Calculated properties

CrRuO4 [I41md, No. 109]
functional: r2SCAN+U
onset of interband transitions: 0.39 eV
solar energy absorption of an opaque layer: 67 %
daylight transmittance of a 10 nm film: 61 %
hyperbolic bandwidth: 0.00 eV
interband ε_2 averaged over 800–2500 nm: 10

CuSi2P3 [Imm2, No. 44]
functional: r²SCAN
onset of interband transitions: 1.71 eV
solar energy absorption of an opaque layer: 64 %
daylight transmittance of a 10 nm film: 44 %
hyperbolic bandwidth: 0.00 eV
interband ε_2 averaged over 800–2500 nm: 0.53

LaAs2P3 [P21/m, No. 11]
functional: r²SCAN
onset of interband transitions: 0.76 eV
solar energy absorption of an opaque layer: 60 %
daylight transmittance of a 10 nm film: 31 %
hyperbolic bandwidth: 0.00 eV
interband ε_2 averaged over 800–2500 nm: 2.1

Li2BaMg2Si2 [R-3m, No. 166]
functional: r²SCAN
onset of interband transitions: 0.89 eV
solar energy absorption of an opaque layer: 57 %
daylight transmittance of a 10 nm film: 30 %
hyperbolic bandwidth: 0.00 eV
interband ε_2 averaged over 800–2500 nm: 6.1

costibite cobalt antimony sulfide [Pmn21, No. 31]
functional: r²SCAN
onset of interband transitions: 0.87 eV
solar energy absorption of an opaque layer: 53 %
daylight transmittance of a 10 nm film: 22 %
hyperbolic bandwidth: 0.00 eV
interband ε_2 averaged over 800–2500 nm: 4.1

GeSi2P4 [P-42m, No. 111]
functional: r²SCAN
onset of interband transitions: 0.69 eV
solar energy absorption of an opaque layer: 64 %
daylight transmittance of a 10 nm film: 46 %
hyperbolic bandwidth: 0.00 eV
interband ε_2 averaged over 800–2500 nm: 1.6

CuIn4SbS8 [R3m, No. 160]
functional: r²SCAN
onset of interband transitions: 1.61 eV
solar energy absorption of an opaque layer: 71 %
daylight transmittance of a 10 nm film: 55 %
hyperbolic bandwidth: 0.00 eV
interband ε_2 averaged over 800–2500 nm: 0.45

BaIrGa [P4/nmm, No. 129]
functional: r2SCAN+rVV10
onset of interband transitions: 0.39 eV
localised surface plasmon Q factor (−ε_1/ε_2) for 633 nm light: 0.02
solar energy absorption of an opaque layer: 49 %
daylight transmittance of a 10 nm film: 32 %
hyperbolic bandwidth: 0.00 eV
interband ε_2 averaged over 800–2500 nm: 26

Ca2GaGeAs [P21/m, No. 11]
functional: r2SCAN+rVV10
onset of interband transitions: 0.87 eV
solar energy absorption of an opaque layer: 59 %
daylight transmittance of a 10 nm film: 33 %
hyperbolic bandwidth: 0.00 eV
interband ε_2 averaged over 800–2500 nm: 6.1

RbYbHfF7 [Cmcm, No. 63]
functional: r²SCAN
onset of interband transitions: 0.64 eV
solar energy absorption of an opaque layer: 92 %
daylight transmittance of a 10 nm film: 98 %
hyperbolic bandwidth: 0.17 eV
interband ε_2 averaged over 800–2500 nm: 1.5